Computed values

At the binary-encounter-Bethe (BEB) theory on G0W0 levels//ωB97X-D3(BJ) level, gaseous In(CH2Ph)Cl2 (name: (benzyl)dichloroindium) (remark: not checked against measurements) shows a σ_ion (total, electron impact, 10 eV) of 0.277 Å², a σ_ion (total, electron impact, 12 eV) of 1.24 Å², a σ_ion (total, electron impact, 15 eV) of 4.60 Å², a σ_ion (total, electron impact, 20 eV) of 10.7 Å², a σ_ion (total, electron impact, 30 eV) of 19.2 Å² and a σ_ion (total, electron impact, 50 eV) of 26.1 Å².
According to binary-encounter-Bethe (BEB) theory on Hartree-Fock orbitals with an ωB97M-V threshold, gaseous NiCl2(NMe3) (name: dichloro(trimethylamine)nickel) (remark: not checked against measurements; its ionization threshold is unsure) has a σ_ion (total, electron impact, 10 eV) of 0.0105 Å² and a σ_ion (total, electron impact, 12 eV) of 0.311 Å².
At the binary-encounter-Bethe (BEB) theory on G0W0 levels//ωB97X-D3(BJ) level, gaseous Pt(OH) (name: hydroxoplatinum) (remark: not checked against measurements) shows a σ_ion (total, electron impact, 10 eV) of 0.200 Å², a σ_ion (total, electron impact, 12 eV) of 1.10 Å², a σ_ion (total, electron impact, 15 eV) of 2.56 Å², a σ_ion (total, electron impact, 20 eV) of 4.70 Å², a σ_ion (total, electron impact, 30 eV) of 7.33 Å² and a σ_ion (total, electron impact, 50 eV) of 9.37 Å².
At the binary-encounter-Bethe (BEB) theory on G0W0 levels//ωB97X-D3(BJ) level, gaseous SiClI (name: chloroiodosilylene) (remark: not checked against measurements) shows a σ_ion (total, electron impact, 10 eV) of 0.106 Å², a σ_ion (total, electron impact, 12 eV) of 1.20 Å², a σ_ion (total, electron impact, 15 eV) of 3.40 Å², a σ_ion (total, electron impact, 20 eV) of 6.64 Å², a σ_ion (total, electron impact, 30 eV) of 10.4 Å² and a σ_ion (total, electron impact, 50 eV) of 12.5 Å².
At the binary-encounter-Bethe (BEB) theory on Hartree-Fock orbitals with an ωB97M-V threshold level, gaseous TiCl3(hmds) (name: (bis(trimethylsilyl)amido)trichlorotitanium) (remark: not checked against measurements) shows a σ_ion (total, electron impact, 10 eV) of 0.0630 Å², a σ_ion (total, electron impact, 12 eV) of 0.353 Å², a σ_ion (total, electron impact, 15 eV) of 3.04 Å², a σ_ion (total, electron impact, 20 eV) of 11.6 Å², a σ_ion (total, electron impact, 30 eV) of 23.7 Å² and a σ_ion (total, electron impact, 50 eV) of 33.7 Å².
At the binary-encounter-Bethe (BEB) theory on G0W0 levels//ωB97X-D3(BJ) level, gaseous MoCl3(OMe) (name: trichloro(methoxo)molybdenum) (remark: not checked against measurements) shows a σ_ion (total, electron impact, 10 eV) of 0.170 Å², a σ_ion (total, electron impact, 12 eV) of 0.550 Å², a σ_ion (total, electron impact, 15 eV) of 2.98 Å², a σ_ion (total, electron impact, 20 eV) of 7.63 Å², a σ_ion (total, electron impact, 30 eV) of 13.9 Å² and a σ_ion (total, electron impact, 50 eV) of 18.9 Å².
According to binary-encounter-Bethe (BEB) theory on Hartree-Fock orbitals with an ωB97M-V threshold, gaseous AsH2(NHtBu) (name: (tert-butylamino)arsine) (remark: not checked against measurements) has a σ_ion (total, electron impact, 10 eV) of 0.251 Å².
According to binary-encounter-Bethe (BEB) theory on G0W0 levels//ωB97X-D3(BJ), gaseous InMe3(OH2) (name: aquatrimethylindium) (remark: not checked against measurements) has a σ_ion (total, electron impact, 10 eV) of 0.387 Å², a σ_ion (total, electron impact, 12 eV) of 1.09 Å², a σ_ion (total, electron impact, 15 eV) of 3.00 Å², a σ_ion (total, electron impact, 20 eV) of 6.76 Å², a σ_ion (total, electron impact, 30 eV) of 12.2 Å² and a σ_ion (total, electron impact, 50 eV) of 16.6 Å².